Computed values

When the (112̄0) NaBC surface (P6₃/mmc, no. 194) (thickness t = 8.4 Å) is calculated with r²SCAN+D3(BJ)-ATM, the valence band maximum below the vacuum level is 3.20 eV.
We ran DFT (PBEsol) on La₅Ag₄Al (P4/mmm, no. 123) and found that its density of electronic states g(E) within roughly 0.2 eV on either side of the Fermi level is 0.971 states/eV per atom, its Hill shear modulus is 16.88 GPa, its aggregate Young's modulus Y (VRH) is 46.13 GPa, its second-order elastic constant C11 is 67.91 GPa, its second-order elastic constant C12 is 50.74 GPa and its second-order elastic constant C13 is 52.81 GPa.
We ran HSE06 hybrid DFT on the (1 0 0) K₂AgVSe₄ surface (Fddd, no. 70) (thickness t = 7.3 Å) and found that its calculated bandgap is 0.16 eV.
We ran r2SCAN meta-GGA on Pb2CdS3 (Immm) and found that its calculated minimum vertical band gap is 1.572 eV.